Within DFT (PBEsol), wurtzite Al0.75Sc0.25N with Si on 8.33% of the cation sites and C on 8.33% of the anion sites (stress-free, one quasi-random Al32Sc12Si4C4N44 cell) (remark: not checked against measurements) is found to have a lattice parameter a of 3.230 Å and a c of 4.968 Å.
Within r²SCAN+rVV10, cadmium-doped HfO2, monoclinic P21/c polymorph, 6.25% cation-site substitution, 3.12% of O sites vacant as compensation (zero pressure, one Hf30Cd2O62 SQS) is found to have a monoclinic angle of 98.8 degrees and a volume per cation of 34.55 Å3.